| Compound | Symmetry | System | Theory | Remark | Result |
|---|---|---|---|---|---|
| dissociation of adsorbed CH$_3$C into CH$_2$C* and H* on Si-terminated t-MoSi$_2$(112) (tetragonal) | - | - | harmonic transition-state theory on RPBE//rev-vdW-DF2 | - | log10 of the forward rate constant in s⁻¹ (200 °C) 0.1; log10 of the forward rate constant in s⁻¹ (300 °C) 2.3; log10 of the forward rate constant in s⁻¹ (400 °C) 3.9 |
| low-density a-InGaZnO$_4$ (ρ = 5.24 g/cm³) | - | Ga atom (bonded to 4 O; 3.67 Å from the defect) at an O vacancy holding two H (charge 0; as two H on metals; the missing O was bonded to 2 Ga and 2 Zn; nearest metals Ga at 1.8 Å, Zn at 2.1 Å, Ga at 2.7 Å, Zn at 2.7 Å and Zn at 3.6 Å) | HSE06 on r²SCAN geometries | such values missed their lab check; a learned potential made the glass; includes a lasting rearrangement of the glass | quadrupole coupling C_Q of ⁷¹Ga -9.6 MHz |
| surface reaction of acac ligands with adsorbed CH$_3$OH to adsorbed Hacac and CH$_3$O on Ni(111) | - | Hacac: acetylacetone (enol), acac: acetylacetonate | rev-vdW-DF2 | - | O-H distance in the transition state (breaking bond) 1.21 Å; O-H distance in the transition state (forming bond) 1.20 Å; magnitude of the transition state's imaginary frequency (rigid slab) 452 cm-1; net Bader charge on the adsorbate in the transition state -1.02 e; zero-point correction to the forward barrier -0.13 eV |
| Rh(111) with adsorbed CHCHCO | - | - | rev-vdW-DF2 | - | shortest bond from adsorbate C to surface Rh 1.99 Å; shortest bond from adsorbate O to surface Rh 2.13 Å; longest C-H bond length within the adsorbate 1.11 Å; longest C-C bond length within the adsorbate 1.45 Å; C-O bond length within the adsorbate 1.28 Å |
| SiO$_2$ (amorphous, surface OH: 4.1 nm⁻²) | - | band of the rock of CH2 bonded to C and N (mixed with the rock of CH3 bonded to C; the lower in wavenumber of 2 such; 3 modes per cell) at the reacting site after the step O-H* + Hf(NEtMe)4 → O-Hf(NEtMe)3* + HNEtMe, 1.5 nm² supercell | rev-vdW-DF2 | such values missed their lab check in r2SCAN+rVV10; one small patch, and a learned potential made the glass; the product may have lower forms | harmonic wavenumber (intensity-weighted mean) 774 cm-1 |
| second transition state in the aqueous cleavage of the Si-O bond of SiH2(OH)-OSiH3 (a cluster model of hydrogen silsesquioxane) by OH⁻ | - | 3 further explicit waters, etchant at 1 mol/L, associative path; at this point: Si-O breaks | ωB97M-V/SMD//B3LYP-D4 | - | Si-O Wiberg bond order (bond to the leaving group) 0.19; intrinsic atomic orbital charge on the central Si 1.37 e; intrinsic atomic orbital charge on the leaving O -1.03 e |
| the reaction Ir(acac)* + H* → Ir* + Hacac* on Ir(211) | - | Hacac: acetylacetone (enol), acac: acetylacetonate | harmonic transition-state theory on r²SCAN+rVV10//rev-vdW-DF2 | the same calculation in rev-vdW-DF2 missed its lab check on barriers; a much lower path may exist; DFT didn't follow the whole path | log10 of the forward rate constant in s⁻¹ (200 °C, per site at unit coverages) -1.4; log10 of the forward rate constant in s⁻¹ (300 °C, per site at unit coverages) 1.2; log10 of the forward rate constant in s⁻¹ (400 °C, per site at unit coverages) 3.0; log10 of the backward rate constant in s⁻¹ (300 °C, per site at unit coverages) 7.3 |
| gas-phase reaction BCl2(OH) → BCl2 + OH | - | - | CCSD(T)//PBE0-D3(BJ) | not checked against measurements | bond dissociation enthalpy at 298 K 612.1 kJ/mol |
| amorphous GaZnO_x (Ga/Zn = 5/1) | - | Ga atom (bonded to 4 O; 2.46 Å from the defect) at interstitial H (charge +1; as a hydroxyl; nearest metals Ga at 2.5 Å, Ga at 2.5 Å, Zn at 2.6 Å, Zn at 2.9 Å and Ga at 3.1 Å) | DFT (r2SCAN) | not checked against measurements; a learned potential made the glass; without the cell's charged background, about 0.2 eV higher per unit of positive charge; with the core hole its sign may differ | initial-state Ga 1s binding-energy shift (relative to its element's mean in the defect-free film) 0.49 eV; initial-state Ga 1s binding-energy shift (relative to the same atom without the defect) 0.48 eV |
| reaction Ru(tmm)* → Ru* + tmm* on Ru/Si-terminated CsCl-type RuSi(110) | - | tmm: trimethylenemethane | rev-vdW-DF2 | this method puts whole depositions too far uphill | reaction energy (each species adsorbed separately) 0.86 eV |
| monoclinic ZrO2 | P21/c | C on O's site next to C on O's site, charge +2, on the O site with 3 Zr at 2.05 to 2.16 Å, atom: C with 1 C at 1.25 Å and 3 Zr at 2.36 to 2.75 Å, part of the defect | HSE06 ΔSCF on r²SCAN geometries | such values missed their lab check | core-level C 1s binding-energy shift (relative to interstitial C at charge +4) -8.18 eV |
| Pt$_2$Al$_3$ | P-3m1 | native Al interstitial (Al$_{i}$) | r²SCAN + transition-state theory with r²SCAN vibrations | this method missed its lab check on diffusion in compounds | log10 of the defect's own diffusion coefficient in cm²/s at 300 °C (along c) -8.3 |
| β-Si$_3$N$_4$(0001) surface terminated with 6.0 OH nm⁻² and 6.0 NH nm⁻² | - | reaction O-H* + Hf(OtBu)4 → O-Hf(OtBu)3* + tBuOH (Hf(OtBu)4 = tetrakis(tert-butoxo)hafnium), cell footprint 1.50 nm², gas pressure set to 10 Pa | transition-state theory on ωB97M-V//r²SCAN+rVV10 | r2SCAN+rVV10 missed its lab check on sticking probabilities; the slab has a lower form | log10 of the net rate per site in s⁻¹, ignoring competing reactions (150 °C) 3.1; log10 of the net rate per site in s⁻¹, ignoring competing reactions (250 °C) 1.2; log10 of the net rate per site in s⁻¹, ignoring competing reactions (350 °C) -0.1; log10 of the net rate per site in s⁻¹, ignoring competing reactions (450 °C) -1.0 |
| interstitial hydrogen close to the interface of SiO$_2$ with the (001) face of silicon (model 3) | - | z = 5.6 Å into a-SiO$_2$ (z = 0 at interface 1), nearest bonded atoms 1 O at q = +1 and 1 Si at q = -1 | hybrid DFT (HSE06) | one site in one model; its depth differs with its charge | net spin moment (charge state -1) 0.00 μB; length of the H atom's shortest bond, to Si (charge state -1) 1.495 Å; intrinsic atomic orbital (IAO) charge of the H atom (charge state -1) -0.24 e |
| O vacancy near the Al$_2$O$_3$/cation-terminated In$_{0.5}$Ga$_{0.5}$As(001) interface | - | 3.3 Å into the amorphous Al2O3 from interface 2, the lower cation-terminated (001) face of In0.5Ga0.5As against Al2O3, at a site bonded to 3 Al | DFT (r2SCAN) | one site in one model; one charge is only metastable; the same calculation in HSE06 missed its lab check | transition level above valence band of In0.5Ga0.5As (+1/0) 0.25 eV |
| 4H-SiC | P6$_3$mc | Na dopant on a C site (Na$_{C}$), polytype 4H, h site, charge q = +3, relaxed off-site into a configuration resembling Na_i–V_C, free-carrier scattering omitted, defect density 1e20/cm³, directional average | HSE06 (partly with r²SCAN force constants) + T-matrix and Boltzmann transport | the same calculation in r2SCAN missed its lab check on dopants that give free carriers; the defect's scattering is probably a little low; from a small supercell, whose images affect the defect strongly | lattice thermal conductivity at 300 K (with only the defect's force-constant change) 135 W/(m K) |
| extra La atom in FSG dielectric (SiOF) (7% F) | - | in the 0 charge state, mean over the most stable site of each cell | HSE06 on r²SCAN geometries | not checked against measurements; the glass is a bond-switching model | solution energy (against a free La atom) -3.27 eV |
| gaseous MoCl5 in the saturated vapor over solid Mo2Cl10 | - | molecular crystal, space group Pnma, 4 formula units per primitive cell | r²SCAN+rVV10//rev-vdW-DF2 | the same calculation in rev-vdW-DF2 missed its lab check on differences between like compounds; melting and decomposition are ignored; the crystal's vibrations may need more k-points; the crystal's electronic state is unsure | mole fraction (at the temperature where the vapor pressure is 1 Torr) 1 |
| B$_4$C | Cm | Si dopant on a C site (Si$_{C}$), Wyckoff 2a site with 6 B neighbours, mean distance 1.74 Å, chemical potentials set to the elemental phases | r²SCAN with HSE06 band edges | not checked against measurements | formation energy with Fermi level in mid gap 1.40 eV; most stable charge with Fermi level in mid gap 0.00 e |
| Ta(NH$_2$)Cl* → TaCl* + NH$_2$* on the N-terminated ε-TaN(10-11) surface | - | - | harmonic transition-state theory on RPBE//rev-vdW-DF2 | - | log10 of the forward rate constant in s⁻¹ (200 °C) 6.0; log10 of the forward rate constant in s⁻¹ (300 °C) 7.2; log10 of the forward rate constant in s⁻¹ (400 °C) 8.1; log10 of the backward rate constant in s⁻¹ (300 °C, per site at unit coverages) 6.7 |
| the reaction CH3CH2CH* → CH3CH2C* + H* on Ru(0001) | - | - | rev-vdW-DF2 | not checked against measurements | reaction energy (each species adsorbed separately) -0.72 eV |
| magnesium-doped tetragonal Hf$_{0.5}$Zr$_{0.5}$O$_2$ (space group P42/nmc) with Mg on 3.12% of its cation sites and compensating vacancies on 1.56% of its O sites | - | Zr$_{16}$Hf$_{15}$MgO$_{63}$ SQS supercell, one configuration, matched to the polar phase's (111) plane at -3% biaxial strain, own lowest-energy orientation | DFT (r2SCAN) | the same calculation in r2SCAN+rVV10 missed its lab check; the tetragonal cell is distorted, and is tetragonal only on average | energy relative to the polar Pca21 film -24.0 meV per formula unit |
| gas-phase reaction GaMeCl2 → GaMeCl + Cl | - | - | CCSD(T)//PBE0-D3(BJ) | not checked against measurements | bond dissociation enthalpy at 298 K 426.3 kJ/mol |
| aqueous cleavage of the Ga-O bond of [Ga(OH)3-OSi(OH)3]⁻ (a cluster model of a silicate of Ga) by water | - | microsolvated by 3 additional waters, hydrolysis in pure water | ωB97M-V/C-PCM//B3LYP-D4 | this method missed its lab check; the metal has fewer neighbors than in many solids, so may react far more easily than its film; the metal may hold too few waters; ωB97M-V's barriers on metals are below measured ones; forms with a further bridge, which can be much lower, were left out | Gibbs energy barrier at 25 °C (largest rise from the reactants or any minimum reached first) 77.7 kJ/mol; log10 of the Eyring rate per bond in s⁻¹ (25 °C, in pure water) -0.8 |